Simulation summary

We ran HSE on AgCu2RuF8 (P-1) and found that its computed minimum vertical gap between the valence and conduction bands is 2.06 eV.

We ran HSE on Rb2VF4 (I4/mmm) and found that its computed minimum vertical gap between the valence and conduction bands is 3.34 eV.

When K2AgCl4 (P4/mmm) is calculated with HSE, the computed minimum vertical gap between the valence and conduction bands is 1.69 eV.

We ran HSE on Na3YSc2Te6 (C2/m) and found that its computed minimum vertical gap between the valence and conduction bands is 2.32 eV, its computed electronic band gap Eg with SOC included is 1.22 eV and its computed smallest direct gap including spin–orbit coupling (SOC) is 2.00 eV.